At the DFT (r2SCAN) level, Sc3CuAl3Si2 [P-62m] (face: (1 0 0), rich: Al) shows a γ_(100) (most stable termination, Al-rich limit) of 1.15 J/m^2 and a work function of the energetically preferred (100) termination in the aluminum-rich limit of 4.39 eV.